DFT results

crystal & system & functional & min. d(Co–Co), intracluster [Å] & shortest adsorbate–Se(surface) distance [Å] & overall charge state of the cluster from Bader charge analysis [e] & net spin magnetization of the cluster by Hirshfeld partitioning [μ_B] & adhesion energy from a single-point free-cluster reference at the supported geometry (positive if bound) [eV] \\
\hline
adsorbed Co5 cluster on the basal plane of monolayer 1T-PtSe₂ & most stable three-dimensional or standing geometry & r²SCAN+rVV10 & 2.30 & 2.33 & 1.25 & 10.2 & 4.67 \\